Compound  System  Method  Remark  Result
amorphous In-Zn oxide (In:Zn = 1:1)  O atom (of a hydroxyl; neighbours Zn at 2.02 Å (which has 4 O), In at 2.19 Å (6 O); H at 0.993 Å; 0.99 Å from the defect) at interstitial H (charge -1; as a hydroxyl; nearest metals Zn at 2.5 Å, Zn at 2.5 Å, Zn at 2.6 Å, In at 2.6 Å and In at 2.6 Å)  HSE06 on r2SCAN geometries  such values missed their lab check; a learned potential made the glass; metals trap two of the electrons, and in HSE06 such forms are almost never as stable as charge +1  quadrupole coupling C_Q of ¹⁷O -5.67 MHz; field-gradient asymmetry η 0.55
α-cristobalite SiO2(101) with 4.9 single silanols per nm²  band of the Si-O stretch of OH bonded to Si (mixed with the bend of OH bonded to Si; motion of the slab's own bonds; 3 modes per cell) at the reacting site before the step O-H* + Mo(NtBu)2(NMe2)2 → O-Mo(NtBu)2(NMe2)* + HNMe2, 1.6 nm² cell  rev-vdW-DF2  such values missed their lab check in r2SCAN+rVV10  harmonic wavenumber (intensity-weighted mean) 882 cm-1